Within r²SCAN+rVV10, K2ScCrSe4 in P2/m is found to have an E_above_hull of 24 meV per atom, a cohesive energy of 4.06 eV atom⁻¹ and a calculated density of 4.17 g/cm^3.